{"compound": "amorphous phase of In-Ga-Zn-O with 1:3:2 cation stoichiometry", "system": "Ga atom (neighbours O at 1.82, 1.83 and 1.90 Å; H at 1.63 Å; nearest metal In at 3.04 Å; 1.63 Å from the defect) at an O vacancy holding one H (charge 0; as H on metal; the missing O was bonded to 2 In and 1 Ga; nearest metals In at 1.7 Å, In at 2.0 Å, Ga at 2.2 Å, Zn at 3.4 Å and Zn at 3.5 Å)", "method": "LAK on r2SCAN geometries", "remark": "a learned potential made the glass; this form is never the stable one in HSE06", "net s spin on the atom (in its PAW sphere) [electrons]": 0.009, "net p spin on the atom (in its PAW sphere) [electrons]": 0.019, "net d spin on the atom (in its PAW sphere) [electrons]": 0.005}
{"compound": "amorphous phase of In-Ga-Zn-O with 1:1:2 cation stoichiometry", "system": "Zn atom (neighbours O at 1.86, 1.88 and 2.00 Å; nearest metal Zn at 3.00 Å; 1.99 Å from the defect) at an O vacancy (charge +1; the missing O was bonded to 2 In and 2 Zn; nearest metals Zn at 2.0 Å, In at 2.1 Å, In at 2.3 Å, Zn at 2.5 Å and In at 3.2 Å)", "method": "LAK on r2SCAN geometries", "remark": "a learned potential made the glass; this form is never the stable one in HSE06", "net s spin on the atom (in its PAW sphere) [electrons]": 0.007, "net p spin on the atom (in its PAW sphere) [electrons]": 0.017, "net d spin on the atom (in its PAW sphere) [electrons]": 0.015}
{"compound": "InGaZnO4 (amorphous, low density, 5.24 g/cm³)", "system": "H atom (neighbours In at 1.79 Å (which has 4 O), In at 2.14 Å (5 O); nearest O at 2.62 and 2.77 Å) at an O vacancy holding two H (charge +1; as two H on metals; the missing O was bonded to 2 In and 2 Zn; nearest metals In at 2.0 Å, In at 2.2 Å, Zn at 2.2 Å, Zn at 2.3 Å and Ga at 3.4 Å)", "method": "HSE06 on r2SCAN geometries", "remark": "a learned potential made the glass; this form is never the stable one in HSE06", "net s spin on the atom (in its PAW sphere) [electrons]": 0.001}
{"compound": "amorphous phase of In-Ga-Zn-O with 2:1:2 cation stoichiometry", "system": "H atom (neighbours In at 1.91 Å (which has 4 O), In at 1.93 Å (5 O); nearest O at 2.64 and 2.80 Å) at an O vacancy holding one H (charge 0; as H on metal; the missing O was bonded to 3 In and 1 Ga; nearest metals Ga at 1.8 Å, In at 2.4 Å, In at 2.5 Å, In at 2.6 Å and Ga at 3.4 Å)", "method": "HSE06 on r2SCAN geometries", "remark": "a learned potential made the glass; it may ionize in a larger cell; this form is never the stable one in HSE06", "net s spin on the atom (in its PAW sphere) [electrons]": 0.021}
{"compound": "In-Zn-O in the amorphous phase (In:Zn at. ratio 1:3)", "system": "Zn atom (neighbours O at 1.92, 1.94 and 1.96 Å; H at 1.63 Å; nearest metal Zn at 2.85 Å; 1.63 Å from the defect) at interstitial H (charge 0; as H on metal; nearest metals Zn at 1.6 Å, Zn at 1.7 Å, Zn at 2.8 Å, In at 2.9 Å and Zn at 3.4 Å)", "method": "HSE06 on r2SCAN geometries", "remark": "a learned potential made the glass; the structure isn't a minimum in HSE06; this form is never the stable one in HSE06", "net s spin on the atom (in its PAW sphere) [electrons]": -0.020, "net p spin on the atom (in its PAW sphere) [electrons]": -0.014, "net d spin on the atom (in its PAW sphere) [electrons]": 0.120}
{"compound": "In-Ga-O in the amorphous phase (In:Ga at. ratio 1:1)", "system": "O atom (neighbours Ga at 1.96 Å (which has 5 O), In at 2.10 Å (6 O), In at 2.27 Å (5 O), In at 2.37 Å (4 O); 2.84 Å from the defect) at an O vacancy (charge +1; the missing O was bonded to 2 In and 1 Ga; nearest metals In at 2.0 Å, Ga at 3.1 Å, In at 3.1 Å, Ga at 3.2 Å and Ga at 3.2 Å)", "method": "r2SCAN", "remark": "a learned potential made the glass; this form is never the stable one in HSE06", "net s spin on the atom (in its PAW sphere) [electrons]": 0.008, "net p spin on the atom (in its PAW sphere) [electrons]": 0.047}
{"compound": "amorphous phase of In-Ga-Zn-O with 5:1:6 cation stoichiometry", "system": "O atom (neighbours Zn at 2.03 Å (which has 4 O), Zn at 2.08 Å (4 O), In at 2.25 Å (5 O), In at 2.26 Å (6 O); 2.56 Å from the defect) at interstitial H (charge 0; as H on metal; nearest metals Zn at 1.7 Å, Zn at 2.0 Å, Zn at 2.5 Å, In at 2.6 Å and Zn at 3.0 Å)", "method": "HSE06 on r2SCAN geometries", "remark": "a learned potential made the glass; the structure isn't a minimum in HSE06; this form is never the stable one in HSE06", "net s spin on the atom (in its PAW sphere) [electrons]": 0.003, "net p spin on the atom (in its PAW sphere) [electrons]": 0.072}
{"compound": "Ga2O3 in the amorphous phase", "system": "Ga atom (neighbours O at 1.77, 1.82, 1.87 and 1.88 Å; nearest metal Ga at 2.80 Å; 5.43 Å from the defect) at an O vacancy holding one H (charge 0; as H on metal; the missing O was bonded to 3 Ga; nearest metals Ga at 1.7 Å, Ga at 1.8 Å, Ga at 2.4 Å, Ga at 3.0 Å and Ga at 3.2 Å)", "method": "r2SCAN", "remark": "a learned potential made the glass; this form is never the stable one in HSE06", "net s spin on the atom (in its PAW sphere) [electrons]": 0.001, "net p spin on the atom (in its PAW sphere) [electrons]": 0.002, "net d spin on the atom (in its PAW sphere) [electrons]": 0.001}